Calculated properties

The P–vacancy complex in Ti [P6$_3$/mmc] (nearest neighbors of P: 12 Ti) was studied in r2SCAN (remark: not checked against measurements), where its ZPE-uncorrected E$_{bind}$(P_i–vacancy) with attraction taken as positive equals 2.98 eV and its interstitial P–vacancy binding energy including zero-point energy (positive = attractive) equals 3.01 eV.